First-principles data

| formula | space group | theory | result | lab value |
|---|---|---|---|---|
| Rb₂HgTcCl₆ | C2/m | r2SCAN+rVV10 shifted to the HSE06 gap | n(0) 1.79; high-frequency relative permittivity 3.20; real refractive index (589 nm) 1.90; Δn (long-wavelength limit) 0.060; birefringence at 589 nm 0.177; optical absorption edge at 1 μm⁻¹ (direct transitions only) 2.53 eV | - |
| Mn₄SiO₇ | P6₃ | r2SCAN+U shifted to the HSE06 gap | ordinary-ray index of refraction at a wavelength of 589 nm 2.45; refractive index along the c axis at 589 nm 2.91 | Mn4SiO7 (welinite): refractive index = 1.864 (at 589 nm, in the basal plane), refractive index = 1.88 (at 589 nm, along c) |
| Sr₅CaMg₆ | Immm | r2SCAN | Drude plasma frequency 4.05 eV; rms band velocity at the Fermi level 5.15 ×10⁵ m/s; ρ0 × λ 16.7 ×10⁻¹⁶ Ω m²; smallest intraband plasma frequency 3.76 eV; max. plasma freq. 4.31 eV; product of resistivity and electron mean free path along the most favourable axis 14.9 ×10⁻¹⁶ Ω m² | - |
| La₃Ni₂Ge₃ | Cmcm | r2SCAN | resistivity × MFP, worst axis 78.2 ×10⁻¹⁶ Ω m² | - |